Q: What does DFT (r2SCAN) give for LaAu2In2 in I4/mmm?
A: The mass per unit volume is 10.53 g/cm³, the signed distance to the hull of all other phases (positive above) is -9 meV/atom, the cohesion energy is 3.82 eV per atom and the DOS at the Fermi level is 0.49 per eV per atom.

Q: What does the Bethe-Salpeter equation (on r²SCAN's bands) give for AgOCN in P21/m?
A: The total oscillator strength per unit volume of the lowest-energy bright exciton is 0.27 per nm³, the E(S1) − E(T1) is 411.0 meV, the BSE binding energy of the lowest singlet exciton is 0.885 eV and the energy of the first bright exciton relative to the lowest singlet exciton is 308 meV.